Simulation summary

WC gives CuIn (Pm-3m, cubic) a density of states within about 0.2 eV of the Fermi level of 0.398 states/eV per atom and a mean Fermi velocity of 10.98 10⁵ m/s.

LDA predicts that hexagonal close-packed Os has a density of states within about 0.2 eV of the Fermi level of 0.576 states/eV per atom and a mean Fermi velocity of 8.174 10⁵ m/s.